KNdS4Si in P21, #4, at 600 K; r2SCAN+rVV10; lattice thermal conductivity 0.59 W m⁻¹ K⁻¹; phonon thermal conductivity of the isotopically pure crystal 0.60 W m⁻¹ K⁻¹; lattice thermal conductivity of a polycrystal with 100 nm grains 0.54 W m⁻¹ K⁻¹; phonon thermal diffusivity 0.37 mm²/s; volumetric heat capacity at constant volume 1.60 MJ/(m³ K); anharmonic phonon linewidth as a percentage of phonon frequency (weighted by heat capacity) 6.7
BaCr2NiO8 in R-3, #148; r2SCAN+U and HSE06; maximum polar LO phonon wavenumber 990 cm⁻¹
C6Ca3Fe2MgO18 in P-1, #2, at 600 K; r2SCAN+U; lattice thermal conductivity 2.3 W m⁻¹ K⁻¹; phonon thermal conductivity of the isotopically pure crystal 2.3 W m⁻¹ K⁻¹; lattice thermal conductivity of a polycrystal with 100 nm grains 2.1 W m⁻¹ K⁻¹; phonon thermal diffusivity 0.72 mm²/s; volumetric heat capacity at constant volume 3.16 MJ/(m³ K); anharmonic phonon linewidth as a percentage of phonon frequency (weighted by heat capacity) 5.2
Ga2GeMgN4 in I-42m, #121, at 300 K; r²SCAN; lattice thermal conductivity 89 W m⁻¹ K⁻¹; phonon thermal conductivity of the isotopically pure crystal 97 W m⁻¹ K⁻¹; lattice thermal conductivity of a polycrystal with 100 nm grains 26 W m⁻¹ K⁻¹; phonon thermal diffusivity 36 mm²/s; volumetric heat capacity at constant volume 2.49 MJ/(m³ K); anharmonic phonon linewidth as a percentage of phonon frequency (weighted by heat capacity) 0.41